Computed values

Crystal & Case & Functional & Remark & net growth per cycle (GPC) of Rh at 200 °C [atoms/nm²] & net growth per cycle (GPC) of Rh at 300 °C [atoms/nm²] & net growth per cycle (GPC) of Rh at 400 °C [atoms/nm²] \\
\hline
AB-type Rh-on-Rh(111) thermal ALD (A = Rh(acac)3, B = O₃) & doses: 10 Pa for 2 s then 100 Pa for 10 s, with 5 s purges, acac: acetylacetonate & a mean-field microkinetic model on optB88-vdW//rev-vdW-DF2 (worse than guessing on published processes) & this model missed its lab check; the model has no sink for the precursor's carbon, so any that stays limits growth; self-limited growth & 1.1 & 0.96 & 0.93 \\